{"formula": "ZrWCoSi₂", "sg": "#22", "xc": "r2SCAN+rVV10", "density of states within about 0.4 eV of the Fermi level [states/eV per atom]": 0.598, "spin polarisation near the Fermi level [%]": -15.58, "largest spin moment on one atom [μB]": 1.570}
{"formula": "Ti₆SnPb", "sg": "#38", "xc": "r2SCAN", "density of states within about 0.4 eV of the Fermi level [states/eV per atom]": 1.075, "highest zone-centre vibration of the computed cell [cm⁻¹]": 278.2, "energy of mixing from Ti3Sn and Ti3Pb in the Cmcm structure [meV/atom]": 1.605}